DFT results

Compound & Space group & Method & Result \\
\hline
monoclinic UAu2Tl2Te4 & C2/m & r2SCAN+rVV10 & nearest neighbours (Au–Te) 2.74 Å; nearest neighbours (U–Te) 3.05 Å; nearest neighbours (Tl–Te) 3.37 Å \\
SrSc2Zn9 & R-3m & DFT (r2SCAN) & nearest neighbours (Zn–Zn) 2.57 Å; nearest neighbours (Sc–Zn) 2.95 Å; nearest neighbours (Sr–Zn) 3.09 Å \\
tetragonal Cu4MgLa2Si3 & P-4m2 & DFT (r2SCAN) & interband ε2 (3 eV) 13; interband ε2 (5 eV) 8.2 \\
monoclinic SnY4PTe2 & P2/m & r2SCAN+rVV10 & elastic constant (C11) 124 GPa; elastic constant (C12) 35.7 GPa; elastic constant (C13) 46.5 GPa; elastic constant (C22) 123 GPa; elastic constant (C23) 47.4 GPa; elastic constant (C33) 108 GPa \\
trigonal ScCdRbCl6 & P-31c & r2SCAN+rVV10 & electron mass (in the ab plane) 2.7 m_e \\
monoclinic SnCuYSe3 & P21/m & r2SCAN shifted to the HSE06 gap & computed onset above band gap 0.42 eV; onset of direct absorption at 10 per μm 2.50 eV; direct absorption at 589 nm 0.90 per μm; efficiency of an ideal solar cell 0.5 μm thick by direct absorption 18.4 % \\
Cs2Ag2TiS4 & P42/mcm & r2SCAN+rVV10 & gap slope with pressure -36.9 meV/GPa; computed gap slope with log volume 1.10 eV; computed least direct gap slope with log volume 0.63 eV; hydrostatic bulk modulus 29.9 GPa \\
Ti5VMn4 & P4/mmm & DFT (r2SCAN) & absorption of a small sphere in water (400 to 700 nm) 12 μm²/μm³; absorption of a small sphere in water (700 to 1350 nm) 7.1 μm²/μm³ \\